BN (boron nitride) in F-43m, No. 216, copper-on-boron substitution, charge -1, spin 1/2, about Cs symmetry, nucleus: B with 4 N at 1.51 to 1.59 Å, 2.58 Å from the atom with the most spin, mean of 2 alike, the higher in isotropic coupling's size of 2 such / r2SCAN on HSE06 geometries / C$_Q$(¹¹B): -0.56 MHz / ∫(ρ↑ − ρ↓) dV over the atom's Voronoi cell: 0.001 electrons